First-principles data

compound, space group, case, theory, remark, result
4H-SiC, -, "substitutional sulfur impurity at the carbon site paired with a substitutional gallium impurity at the silicon site, 4H polytype, charge 0, spin 1/2, on the hexagonal site of C and the hexagonal site of Si, about C1 symmetry, nucleus: Si with 3 C at 1.84 Å and 1 S at 2.17 Å, 3.62 Å from the atom with the most spin", hybrid DFT (HSE06), may not be the lowest state of this charge; the cell is far too small for this state; sensitive to the k-mesh; the isotropic part lacks core polarization, weakest principal silicon-29 hyperfine coupling -2.90 MHz; ²⁹Si principal hyperfine coupling constant (intermediate in magnitude) -3.29 MHz; largest-magnitude principal value of the ²⁹Si hyperfine tensor -26.8 MHz
amorphous InGaZnO₄ slab bearing 6.9 OH per square nanometer of surface, -, "band of the O-H stretch of OH bonded to Ga (one mode per cell) at the reacting site after the step O-AlCl2* + H2O → O-AlCl(OH)* + HCl (earlier: AlCl3 monomer binds at O-H and loses Cl as HCl), computational cell 1.2 nm² in area", rev-vdW-DF2, "one small patch, and a learned potential made the glass; the product may have lower forms", average length of the bonds undergoing the stretching vibration 0.973 Å
the aqueous equilibrium [Ca(C6H5O2)(H2O)5]⁺ + H2O ⇌ [Ca(C6H4O2)(H2O)6] + H⁺, -, "ligand, in any protonation state: catecholate", r²SCAN-D4/SMD//B3LYP-D4 with no outer waters and a literature proton hydration energy, the same calculation in ωB97M-V/SMD missed its lab check; the method's mean absolute error on like measurements is 4.0 log units, −log₁₀ Ka (T = 25 °C) 11.8
2H-MoS2, P63/mmc, C on S's site, DD-RSH-CAM, -, (1-/0) charge transition level below the CBM 0.68 eV
clean β-Si₃N₄(0001) surface, -, "surface N atom (bonded to 2 Si, and to Si of the adsorbate; 0.2 Å below the adsorbate-free surface's top heavy atom) beside intact adsorbed Si(OEt)4, adsorbed at an areal density of 0.67/nm²", HSE06 ΔSCF on r²SCAN+rVV10 geometries, "its lab check passed, but had no case like this; the surface is metastable, as it has a lower form; partly dissociated, with a bond stretched by over 18%", "EB(N 1s) (adsorbate-free surface E_vac = 0, calibrated to one experimental line) 403.22 eV; N 1s BE shift from the substrate signal 0.56 eV"
amorphous HfO₂ bearing 6.7 OH groups per square nanometer, -, "surface O atom (bonded to H and Hf, and to Zn of the adsorbate; donating an H bond to O; 0.1 Å below the adsorbate-free surface's top heavy atom) beside the adsorbed product of the step O-H* + ZnEt2 → O-ZnEt* + C2H6, adsorbed at an areal density of 0.84/nm²", r²SCAN ΔSCF on r²SCAN+rVV10 geometries, "its lab check passed, but had no case like this; one small patch, and a learned potential made the glass; the product may have lower forms", "EB(O 1s) (adsorbate-free surface E_vac = 0, calibrated to one experimental line) 535.70 eV; O 1s BE shift from the substrate signal 1.35 eV; initial-state part of BE(O 1s) − BE(substrate O 1s) 0.36 eV; final-state relaxation term in BE(O 1s) − BE(substrate O 1s) 0.99 eV"
Li-doped rocksalt Zn₀.₆₇Mg₀.₃₃O with 4.17% cation substitution and charge-compensating vacancies on 2.08% of the oxygen sites, -, "fully relaxed Zn₃₀Mg₁₆Li₂O₄₇ supercell, one special quasi-random structure", r²SCAN+rVV10, -, "Q_Bader(Zn), mean 1.31 e; Q_Bader(Mg), mean 1.75 e; Q_Bader(Li), mean 0.90 e; Q_Bader(O), mean -1.47 e"
H-terminated Si(111) (one H per surface Si atom), -, "etch step (*Si)SiI3 + I2(g) → *SiI + SiI4(g) (I2 breaking the last Si-Si back bond; once the site has reacted with 2 HI), simulation box with 1.15 nm² in-plane area", r²SCAN+rVV10, not checked against measurements; may include the relief of strain in an etched pit; other bonds change too, ΔE (separated reactants → separated products) -1.69 eV; reaction energy from separated reactants to adsorbed products -1.97 eV; desorption energy E_des of the volatile product 0.28 eV
a-In–Ga–Zn–O with cation ratio In:Ga:Zn = 5:1:6, -, "In atom (neighbours O at 2.09, 2.15, 2.21, 2.22, 2.24 and 2.63 Å; nearest metal Zn at 3.13 Å; 5.18 Å from the defect) at an O vacancy holding one H (charge 0; as H on metal; the missing O was bonded to 1 In, 1 Ga and 2 Zn; nearest metals Ga at 1.6 Å, In at 2.0 Å, Zn at 2.6 Å, Zn at 2.7 Å and Zn at 2.7 Å)", LAK on r²SCAN geometries, a learned potential made the glass; it may ionize in a larger cell; this form is never the stable one in HSE06, s-projected atomic spin population (PAW sphere) 0.005 electrons; on-site p spin magnetisation within the PAW radius 0.002 electrons; spin-up minus spin-down d occupation in the atom's PAW sphere 0.001 electrons
α-cristobalite SiO₂(101) with 4.9 ≡Si–OH per nm² and 2.5 added HCl per nm², -, "recoil ejection of H3O from the surface, 1.63 nm² cell at 0 K, H₃O (no covalent bonds to the surface, O 0.99 Å under the highest atom) kicked as a whole along the outward normal", RPBE on r²SCAN geometries, "not checked against measurements; it's an ion on the surface but leaves neutral, so this includes moving an electron", rigid separation energy of neutral H₃O from the surface (no atoms relaxed) 5.60 eV
the aqueous cleavage of the Si-N bond of Si(NHSiH3)2(NH2)-NHSiH3 (a cluster model of silicon nitride) by H3PO4 with H3O⁺, -, "3 further explicit waters, etchant at 1 mol/L, its parts already together, associative path", ωB97M-V/C-PCM//B3LYP-D4, this method missed its lab check; the change with temperature is unreliable; ωB97M-V's Si-N barriers are far below those from measured etch rates, common logarithm of the transition-state theory (TST) rate per bond per second with 1 molar pre-associated etchant at 80 °C 4.0; common logarithm of the transition-state theory (TST) rate per bond per second with 1 molar pre-associated etchant at 160 °C 5.2
single Mo adatom at a type-A step edge (square microfacet) of Zr(0001), -, -, r²SCAN+rVV10, this method missed its lab check on metal adatoms; the slab's magnetism may be an artefact, E_ads(step foot) relative to the gas-phase atom (negative = exothermic) -5.149 eV